Calculations on the (1 1 0) AgCoPtO₄ surface [Imma] (a half-occupied layer of Ag termination above O) with r2SCAN+U yield a surface energy σ of 1.46 J m⁻².

Calculations on the (111) surface of rock-salt CrN [Fm-3m] (ending in half a plane of Cr over N) with r2SCAN yield a surface energy σ of 3.19 J m⁻².

With r2SCAN+rVV10, we obtain for the (1 0 1) Sn₅TeSe₄ surface [C2/m] (Sn₅TeSe₄ termination above Sn₅TeSe₄) a surface energy σ of 0.33 J m⁻².

Calculations on the (0 1 0) Cr₄AlB₆ MAB phase surface (a half-occupied layer of Al termination above Cr) with r2SCAN yield a surface energy σ of 2.54 J m⁻².

With r2SCAN, we obtain for the (101̄1) SrIr₂P₂ surface [P3₂21] (a half-occupied layer of SrIr termination above P) a surface energy σ of 1.40 J m⁻².

With r2SCAN, we obtain for the (101) surface of Ni4Ir3 [I4/mmm] (ending in half a plane of Ni over half a plane of Ir, half a plane of Ni, Ir, Ni and Ni) a surface energy σ of 2.52 J m⁻².

Calculations on the (001) surface of KGaCr2O8 [C2/m] (ending in half a plane of K over O) with r2SCAN yield a surface energy σ of 0.30 J m⁻².

With r2SCAN, we obtain for the (1 0 0) B1 zinc(II) oxide surface (ZnO termination above ZnO) a surface energy σ of 0.85 J m⁻².